Simulation summary

r²SCAN+rVV10 predicts that free-standing SnO₂ in the rutile structure (P42/mnm, (110) slab, thickness = 4 cation layers) ((2×1) surface cell of 43 Å², 2 NH₃ adsorbed per side) (remark: not checked against measurements) has an avg. M–NH₂ bond length (surface NH₂, bound to 2 cations) of 2.18 Å, a mean QTAIM charge of surface NH₂ with 2 nearest-neighbour cations of -0.50 e, a ⟨d_M–NH₃⟩ for 1-coordinate surface NH₃ of 2.22 Å, a net Bader charge averaged over surface NH₃ units each bonded to 1 metal ion of 0.13 e, a mean bond length of surface oxygen with 2 cation neighbours of 2.02 Å and a ⟨q_Bader⟩ of surface O_2c of -1.28 e.